| Compound | Space group | Theory | Remark | κe at room temperature (Wiedemann–Franz, r2SCAN) [W m⁻¹ K⁻¹] | Ratio of κL in the most conductive direction to that in the least conductive at room temperature (Boltzmann transport, r²SCAN) | r2SCAN BTE phonon thermal conductivity κph in the direction of poorest heat conduction at room temperature [W m⁻¹ K⁻¹] | Directionally averaged lattice thermal conductivity κL at room temperature from the r2SCAN phonon BTE [W m⁻¹ K⁻¹] | r2SCAN orientationally averaged lattice thermal conductivity κ_lat for 20 nm grains at room temperature [W m⁻¹ K⁻¹] |
|---|---|---|---|---|---|---|---|---|
| TiMoN2 | Pmmn | Boltzmann equation in r²SCAN | without scattering by electrons; metallic, and in good metals electrons carry most of the heat; the lattice part leaves out scattering by electrons, so may be too high | 28.00 | 1.54 | 42.65 | 54.23 | 12.4 |